r2SCAN+rVV10 with HSE06 band edges run on Ag3PS4 (100)/SrMg2Bi2 (10-11) stack finished: valence band offset Ev(Ag3PS4) − Ev(SrMg2Bi2) = -2.14 eV, conduction band offset Ec(Ag3PS4) − Ec(SrMg2Bi2) = -0.406 eV
r²SCAN run on CdTe (110)–CoSi2 interface finished: interfacial energy per unit area (γ_int) = 1.36 J/m^2
r2SCAN+rVV10 with HSE06 band edges run on HfS3/SnS vdW heterojunction (remark: this method failed a lab check: barrier for holes) finished: valence band offset Ev(SnS) − Ev(HfS3) = 1.37 eV
r2SCAN+rVV10 run on SrCaSi (100)/cubic CdSe (110) interface finished: W_sep = 1.13 J/m^2, d_min (film–substrate) = 2.47 angstrom, interface dipole (ID) = -2.16 eV
r²SCAN run on HfTaRe2 (Fm-3m) finished: G-modulus = 119 GPa, Young's modulus of elasticity = 310 GPa
r2SCAN+rVV10 run on Sc2Te3 (001)/BaSnO3 (110) interface finished: W_sep = 1.39 J/m^2, d_min (film–substrate) = 1.98 angstrom, interface dipole (ID) = 0.515 eV
r2SCAN+rVV10 run on CsIr2Sb2 (I4/mmm) finished: formation energy = -0.37 eV per atom
r2SCAN+rVV10 run on La2O2S (0001)/HfS2 (0001) interface finished: W_sep = 0.364 J/m^2, d_min (film–substrate) = 3.08 angstrom, interface dipole (ID) = -0.268 eV